First-principles data

[LAK on r2SCAN geometries] amorphous In-Ga-Zn oxide (In:Ga:Zn = 2:3:1), O atom (bonded to 3 Ga; 2.36 Å from the defect) at an O vacancy holding one H (charge -1; as H on metal; the missing O was bonded to 1 In, 2 Ga and 1 Zn; nearest metals Zn at 1.6 Å, Ga at 2.0 Å, Ga at 2.1 Å, In at 2.5 Å and Ga at 2.9 Å) (remark: such values missed their lab check; a learned potential made the glass; it may ionize in a larger cell; metals trap two of the electrons, and in HSE06 such forms are almost never as stable as charge +1): ¹⁷O quadrupolar coupling constant C_Q = 4.27 MHz